{"formula": "pseudomorphic Ir on a WS₂ monolayer", "case": "3 ML", "xc": "r2SCAN+rVV10", "work function [eV]": 4.97, "shortest distance from the first layer to substrate S [Å]": 2.29, "Bader charge per atom of the first layer [e]": 0.01, "magnitude of the top layer's Hirshfeld spin moment per atom [μB]": 1.07, "top layer's d-band centre relative to the Fermi level [eV]": -1.87}